Computed values

According to DFT (LDA), a 5-layer stack of WSe2 in AbA BcB CbC AcA CbC stacking (sites lettered from the bottom, anions in capitals) (remark: not checked against measurements) has a van der Waals gap between the facing atomic planes of layers 1 and 2 from the bottom of 3.080 angstrom, a van der Waals gap between the facing atomic planes of layers 2 and 3 from the bottom of 3.070 angstrom, a van der Waals gap between the facing atomic planes of layers 3 and 4 from the bottom of 3.090 angstrom and a van der Waals gap between the facing atomic planes of layers 4 and 5 from the bottom of 3.083 angstrom.

At the rev-vdW-DF2 level, a 5-layer stack of WS2 in AbA BcB CbC BcB CaC stacking (sites lettered from the bottom, anions in capitals) (remark: not checked against measurements) shows a van der Waals gap between the facing atomic planes of layers 1 and 2 from the bottom of 3.051 angstrom, a van der Waals gap between the facing atomic planes of layers 2 and 3 from the bottom of 3.055 angstrom, a van der Waals gap between the facing atomic planes of layers 3 and 4 from the bottom of 3.056 angstrom and a van der Waals gap between the facing atomic planes of layers 4 and 5 from the bottom of 3.051 angstrom.

According to rev-vdW-DF2, 8L MoS2 (AbA BcB CaC AbA BcB CaC AbA BcB stacking) (registry given bottom first, anions in caps) (remark: not checked against measurements) has a van der Waals gap between the facing atomic planes of layers 1 and 2 from the bottom of 3.015 angstrom, a van der Waals gap between the facing atomic planes of layers 2 and 3 from the bottom of 3.015 angstrom, a van der Waals gap between the facing atomic planes of layers 3 and 4 from the bottom of 3.016 angstrom, a van der Waals gap between the facing atomic planes of layers 4 and 5 from the bottom of 3.015 angstrom, a van der Waals gap between the facing atomic planes of layers 5 and 6 from the bottom of 3.016 angstrom and a van der Waals gap between the facing atomic planes of layers 6 and 7 from the bottom of 3.015 angstrom.

At the rev-vdW-DF2 level, a 5-layer stack of BN in Ab Bc Ca Bc Cb stacking (sites lettered from the bottom, anions in capitals) (remark: not checked against measurements) shows a van der Waals gap between the facing atomic planes of layers 1 and 2 from the bottom of 3.272 angstrom, a van der Waals gap between the facing atomic planes of layers 2 and 3 from the bottom of 3.261 angstrom, a van der Waals gap between the facing atomic planes of layers 3 and 4 from the bottom of 3.258 angstrom and a van der Waals gap between the facing atomic planes of layers 4 and 5 from the bottom of 3.285 angstrom.